intermetallic V3Sn (P4/mmm) / r²SCAN / energy of formation -0.06 eV/atom; vs experiment: V3Sn (cubic, Pm-3n): formation enthalpy -66.9 kJ/mol (298 K)
SAt (P-1), with the lattice vectors of SeAt / HISS+SOC / calculated band gap 1.73 eV
CaB2ZrO6 (R-3c) / HSE / calculated band gap 6.36 eV
Zn2HgO3 (zinc mercury oxide) (C2/m) / GGA-PBEsol / volume 11.9 Å³/atom
SrMg2F6 (strontium magnesium fluoride) (P-31m) / vdW-DF3-opt2 / mean electron mass 0.53 m_e
NaMoTl2F6 (Fm-3m) / LDA (remark: doubtful: it includes the strain energy of another functional's geometry) / energy of formation -2.27 eV/atom
ordered Ge0.8Sn0.2Te (Immm) / HSE / calculated band gap 0.29 eV
intermetallic MgAgZn2 (I4/mmm) / SCAN / density of states within about 0.2 eV of the Fermi level 0.231 states/eV per atom / mean Fermi velocity 10.93 10⁵ m/s